{"formula": "cubic Ni3Al", "sg": "Pm-3m", "case": "one Br atom captured by the Al monovacancy", "xc": "r2SCAN+rVV10 on rescaled r2SCAN geometries", "remark": "not checked against measurements; run without spin, though r2SCAN would give the crystal moments; the small cell strains the interstitial, raising its energy", "log10 of the vacancies per host atom needed to trap half of the Br (100 °C)": -76.0, "log10 of the vacancies per host atom needed to trap half of the Br (400 °C)": -42.7, "log10 of the vacancies per host atom needed to trap half of the Br (800 °C)": -27.3}
{"formula": "cubic WN", "sg": "Pm-3m", "case": "one Br atom captured by the W monovacancy", "xc": "PBEsol on rescaled r2SCAN geometries", "remark": "not checked against measurements; the lowest interstitial has a host atom off its site, which may take a high barrier to reach; in the undisturbed crystal it would dissolve less, bind to vacancies much more strongly and perhaps move faster; the small cell strains the interstitial, raising its energy", "log10 of the vacancies per host atom needed to trap half of the Br (100 °C)": -60.5, "log10 of the vacancies per host atom needed to trap half of the Br (400 °C)": -33.6, "log10 of the vacancies per host atom needed to trap half of the Br (800 °C)": -21.1}
{"formula": "cubic Pt", "sg": "Fm-3m", "case": "Br–vacancy complex", "xc": "r2SCAN+rVV10 on rescaled r2SCAN geometries", "remark": "not checked against measurements; run without spin, though r2SCAN would give the crystal moments; the small cell strains the interstitial, raising its energy", "log10 of the vacancies per host atom needed to trap half of the Br (100 °C)": -66.5, "log10 of the vacancies per host atom needed to trap half of the Br (400 °C)": -37.7, "log10 of the vacancies per host atom needed to trap half of the Br (800 °C)": -24.3}